First-principles data

An In atom (bonded to 5 O; 2.91 Å from the defect) at interstitial H (charge +1; as a hydroxyl; nearest metals Zn at 2.3 Å, Zn at 2.4 Å, Zn at 2.8 Å, Zn at 2.9 Å and In at 2.9 Å) in amorphous In-Ga-Zn oxide (In:Ga:Zn = 1:3:6) was studied in r2SCAN (remark: such values missed their lab check, which had only other elements; a learned potential made the glass), where its quadrupole coupling C_Q of ¹¹⁵In equals 117 MHz and its field-gradient asymmetry η equals 0.76.
Within HSE06, a defect pair of O-site F and Si-site P in ZrSiO4 (I4_1/amd) (lowest-energy structure taken separately for each charge) (remark: the pair may not be bound; not checked against measurements) is found to have a transition level above the valence band top at a hydrostatic volume change of -1.5% (+2/0) of 3.896 eV, a transition level above the valence band top at a hydrostatic volume change of +1.5% (+2/0) of 3.883 eV, a transition level above the valence band top at -2% biaxial strain in the (001) plane (+2/0) of 3.839 eV, a transition level above the valence band top at +2% biaxial strain in the (001) plane (+2/0) of 3.933 eV, a transition level above the valence band top at -1% strain under uniaxial stress along [100] in the most favourable orientation (+2/0) of 3.885 eV and a transition level above the valence band top at +1% strain under uniaxial stress along [100] in the most favourable orientation (+2/0) of 3.907 eV.
HfO2 in the orthorhombic Pbcn structure with 6.25% La on the cation sublattice and 1.56% charge-compensating vacancies on the O sublattice (lattice-matched to the polar phase's (111) plane under +1% biaxial strain, own minimum-energy orientation, cation disorder from a single Hf30La2O63 SQS) was studied in r²SCAN+rVV10 (remark: not checked against measurements), where its energy relative to the polar Pca21 film equals 65.8 meV per formula unit.
Within r²SCAN molecular dynamics, one impact of a neutral 25 eV F atom on surface-fluorinated monoclinic HfO2(-111) (F areal density 18.3 nm⁻²) (normal incidence, aimed 0.1 Å from the highest Hf atom, on a line passing 0.54 Å from an F 1.8 Å above the top and 0.10 Å from an Hf at the top, slab at 0 K, depths below the host's highest atom, negative above it) (remark: one trajectory, not a mean) is found to have a kinetic energy of the slab (at 0.6 fs) of 0.00 eV, a kinetic energy of the slab (at 4.5 fs) of 0.00 eV, a kinetic energy of the slab (at 8.5 fs) of 0.01 eV, a kinetic energy of the slab (at 12.9 fs) of 1.63 eV, a kinetic energy of the slab (at 14.4 fs) of 4.03 eV and a kinetic energy of the slab (at 19.7 fs) of 14.11 eV.
A defect pair of Ga-site Al and a vacancy on the O sublattice in monoclinic Ga2O3 (Ga site: 6-fold O coordination, mean distance 2.00 Å, O site: 3-fold Ga coordination, mean distance 1.87 Å, net moment 1 μB (q = +1) and 0 μB (q = 0), metastable geometry for q = +1) was studied in DD-r²SCAN + one-dimensional multiphonon theory with HSE06 coupling (remark: one charge is never the lowest (negative U); the pair isn't bound at some charges; the host also self-traps holes; such values missed their lab check badly, and real capture can be far faster), where its direct multiphonon capture cross-section at 300 K (hole capture at charge 0) equals 4.1e-20 cm².
A defect pair of Al-site Si and Al-site Zr in alpha-Al2O3 (R-3c) (charge -2, atom: Zr with 6 O at 1.99 to 2.25 Å, part of the defect) was studied in r2SCAN, where its Bader charge of Zr (ground state) equals 2.38 e.
threefold-coordinated Ge atom bonded to two Ge and one O, close to the Al2O3/Ge(001) interface (0.9 Å into the Ge from interface 1, the upper (001) face of Ge against Al2O3, total charge 0, reaction: Ge• + HCl → Ge-Cl + H) was studied in RPBE (remark: one path at one site in one model; the released atom ends up bonded, not free; not checked against measurements), where its energy of the initial state relative to the neutral dangling bond alone and HCl in the gas equals 1.27 eV and its energy of the transition state relative to the neutral dangling bond alone and HCl in the gas equals 1.45 eV.
Within r²SCAN+rVV10, the reaction SnH3* + H* → SnH2* + H2(g) (elimination from an adsorbed fragment; the group's H leaves with the other site's H) at two bonded surface atoms (Ge-SnH3 and Ge-H) on silicon (110) passivated with hydrogen except at the sites involved (in-plane supercell area of 1.25 nm²) (remark: the path's product lies well above the lowest) is found to have a zero-point correction to the reaction energy (to the separated products) of -0.13 eV.
Within rev-vdW-DF2//r²SCAN+rVV10, SiH2I2 adsorbed on hydroxylated wurtzite ZnO(0001), with 5.6 bridging OH per nm² (coverage 0.92 per nm², intact) (remark: not checked against measurements; the slab has an unscreened polarization field; at best metastable, as a reacted form is lower in r2SCAN+rVV10; a bond of the surface opens) is found to have an adsorption energy (negative if bound) of -1.50 eV.
Within HSE06, a Ga-on-As antisite defect in zincblende GaAs (spin-polarized, total moment 1 μB at charge state -1 and 0 μB at charge state -2) (remark: such values missed their lab check) is found to have a relaxation energy (charge -1, from the geometry of charge -2) of 0.20 eV, a Huang Rhys factor (charge -1, from the geometry of charge -2) of 12, an effective phonon energy (charge -1, along the -1/-2 configuration coordinate) of 16 meV, a relaxation energy (charge -2, from the geometry of charge -1) of 0.25 eV, a Huang Rhys factor (charge -2, from the geometry of charge -1) of 13 and an effective phonon energy (charge -2, along the -1/-2 configuration coordinate) of 19 meV.
Zr in place of one Si atom 1.9 Å below the Co/Si-terminated CoSi2(110) surface was studied in BEEF-vdW on rescaled rev-vdW-DF2 geometries (remark: the same calculation in rev-vdW-DF2 missed its lab check on pure metals), where its substitution energy (Zr taken from solid Zr, Si returned to solid Si) equals 0.31 eV and its segregation energy (from the like site 3.8 Å deep, negative if this site is favored) equals -0.15 eV.
Within PBEsol ΔSCF on r²SCAN geometries, a defect pair of Si-site Al and a Cu interstitial defect in α-quartz SiO2 (charge 0, atom: Cu with 4 O at 1.96 to 2.45 Å, part of the defect) (remark: such values missed their lab check, which had only other elements) is found to have a core-level Cu 2p binding-energy shift (relative to interstitial Cu at charge +1) of -1.41 eV.